Computed values

Task: estimate the RPBE result for a (100) slab of La<sub>2</sub>Ru<sub>2</sub>Al (P2<sub>1</sub>/c, monoclinic) (remark: on (100), nearest to Ru).
Answer: DFT-RPBE H<sub>2</sub> dissociation barrier starting from the gas-phase molecule 0.35 eV, H<sub>2</sub> dissociation TS energy (RPBE) 0.35 eV and RPBE dissociative adsorption energy of H<sub>2</sub> (adjacent fragments) -0.60 eV

Task: estimate the RPBE result for a (001) slab of TaGeSb (P4/nmm, tetragonal).
Answer: DFT-RPBE H<sub>2</sub> dissociation barrier starting from the gas-phase molecule 1.00 eV, H<sub>2</sub> dissociation TS energy (RPBE) 1.00 eV and RPBE dissociative adsorption energy of H<sub>2</sub> (adjacent fragments) 0.72 eV

Q: What does RPBE give for a (130) slab of Zr<sub>3</sub>AlN (Cmcm, orthorhombic)?
A: The DFT-RPBE H<sub>2</sub> dissociation barrier starting from the gas-phase molecule is 0.00 eV, the RPBE activation energy for H<sub>2</sub>* dissociation is 0.12 eV, the H<sub>2</sub> dissociation TS energy (RPBE) is -0.10 eV, the RPBE molecular adsorption energy of H<sub>2</sub> is -0.22 eV and the RPBE dissociative adsorption energy of H<sub>2</sub> (adjacent fragments) is -1.38 eV.

Q: What does RPBE give for the (001) facet of Pt2Rh2ThU (P4/nmm) (remark: on (001), nearest to Pt)?
A: The DFT-RPBE H<sub>2</sub> dissociation barrier starting from the gas-phase molecule is 0.26 eV, the H<sub>2</sub> dissociation TS energy (RPBE) is 0.26 eV and the RPBE dissociative adsorption energy of H<sub>2</sub> (adjacent fragments) is -1.38 eV.

Q: What does RPBE give for a (0001) slab of Nb<sub>2</sub>In<sub>2</sub>C (R-3m, rhombohedral)?
A: The DFT-RPBE H<sub>2</sub> dissociation barrier starting from the gas-phase molecule is 1.02 eV, the H<sub>2</sub> dissociation TS energy (RPBE) is 1.02 eV and the RPBE dissociative adsorption energy of H<sub>2</sub> (adjacent fragments) is 0.34 eV.

Q: What does RPBE give for a (011) slab of Sm<sub>3</sub>Cu<sub>4</sub>Ge<sub>4</sub> (Immm, orthorhombic)?
A: The DFT-RPBE H<sub>2</sub> dissociation barrier starting from the gas-phase molecule is 0.48 eV, the H<sub>2</sub> dissociation TS energy (RPBE) is 0.48 eV and the RPBE dissociative adsorption energy of H<sub>2</sub> (adjacent fragments) is 0.34 eV.

Q: What does RPBE give for a (101) slab of TcNi<sub>3</sub>Ge<sub>4</sub> (Pm, monoclinic)?
A: The DFT-RPBE H<sub>2</sub> dissociation barrier starting from the gas-phase molecule is 0.09 eV, the RPBE activation energy for H<sub>2</sub>* dissociation is 0.06 eV, the H<sub>2</sub> dissociation TS energy (RPBE) is -0.29 eV, the RPBE molecular adsorption energy of H<sub>2</sub> is -0.35 eV and the RPBE dissociative adsorption energy of H<sub>2</sub> (adjacent fragments) is -0.33 eV.

Task: estimate the RPBE result for a (121) slab of La<sub>3</sub>Cu<sub>4</sub>Ge<sub>4</sub> (Immm, orthorhombic).
Answer: DFT-RPBE H<sub>2</sub> dissociation barrier starting from the gas-phase molecule 0.25 eV and H<sub>2</sub> dissociation TS energy (RPBE) 0.25 eV